{"compound": "α-quartz silica", "space_group": "P3_221, no. 154", "system": "complex formed by As replacing Si and Ga replacing Si, defect charge of 0", "method": "r2SCAN meta-GGA", "q_Bader(O) for one atom 0.8 Å from the defect center [e]": -1.15, "q_Bader(O) for one atom 2.3 Å from the defect center [e]": -1.48, "q_Bader(O) for one atom 2.4 Å from the defect center [e]": -1.35, "Bader charge of one O atom 2.8 Å from the defect center (lower value of the 2 types at that distance) [e]": -1.49, "Bader charge on a single O atom at 2.8 Å from the defect centre, the higher of 2 distinct values there [e]": -1.36, "q_Bader(O) for one atom 2.9 Å from the defect center [e]": -1.48}
{"compound": "m-hafnium oxide", "system": "complex formed by F replacing O and Si replacing Hf, defect charge -1, O site with CN = 4, host d(O–Hf) = 2.14–2.25 Å", "method": "r2SCAN meta-GGA", "q_Bader(O) for one atom 2.2 Å from the defect center [e]": -1.45, "mean Bader charge per atom for 2 O atoms lying 2.5 Å from the defect center [e]": -1.30, "q_Bader(O) for one atom 2.6 Å from the defect center [e]": -1.46, "mean Bader charge per atom for 2 Hf atoms lying 2.9 Å from the defect center [e]": 2.66, "q_Bader(O) for one atom 3.0 Å from the defect center [e]": -1.45, "q_Bader(Hf) for one atom 3.1 Å from the defect center [e]": 2.65}
{"compound": "amorphous Al2O3 bearing 7.2 OH groups per square nanometer", "system": "surface O atom (bonded to H and Al, and to Mo of the adsorbate; 0.5 Å below the adsorbate-free surface's top heavy atom) beside reacted Mo(NMe2)4 (turned into C8H25MoN4 (with H from the slab, on O)), coverage 0.90 × 10¹⁴ cm⁻²", "method": "r²SCAN on r²SCAN+rVV10 geometries", "remark": "one small patch, and a learned potential made the glass; the surface is metastable, as it has a lower form; other products may be lower", "atoms-in-molecules (AIM) charge on O in the ground state [e]": -1.36, "q_Bader(O) with the core hole (hole charge included) [e]": -1.05}
{"compound": "baddeleyite (zirconia)", "system": "complex formed by an interstitial H atom and a native O interstitial, defect charge of -1", "method": "r2SCAN meta-GGA", "q_Bader(O) for one atom 0.5 Å from the defect center [e]": -1.32, "q_Bader(O) for one atom 2.2 Å from the defect center [e]": -1.30, "q_Bader(O) for one atom 2.3 Å from the defect center [e]": -1.35, "Bader charge of one O atom 2.4 Å from the defect center (lower value of the 2 types at that distance) [e]": -1.37, "Bader charge on a single O atom at 2.4 Å from the defect centre, the higher of 2 distinct values there [e]": -1.28, "mean Bader charge per atom for 2 Zr atoms lying 2.4 Å from the defect center [e]": 2.66}